Q: What does r2SCAN+rVV10 give for BiPtBaAs in Cmcm?
A: The minimum Pt–As interatomic distance is 2.45 angstrom, the minimum Pt–Bi interatomic distance is 2.83 angstrom and the minimum Ba–As interatomic distance is 3.38 angstrom.